Calculated properties

Calculations on an O vacancy with added F near the interface of amorphous HfO2 on amorphous In3GaZn2O8 (2.0 Å into the amorphous HfO2 from interface 1) with r²SCAN (remark: one site in one model; a lower structure may be missing; not checked against measurements) yield a binding energy (positive if bound) relative to interstitial F 5.7 Å into the amorphous HfO2, Fermi level at the VBM of amorphous In3GaZn2O8 of 0.35 eV, an energy to release F to an interstitial site 5.7 Å into amorphous HfO2, Fermi level at mid-gap of amorphous In3GaZn2O8 of 0.35 eV and a F binding energy relative to interstitial F 5.7 Å into a-HfO2, positive if bound, EF at the CBM of a-In3GaZn2O8 of 0.35 eV.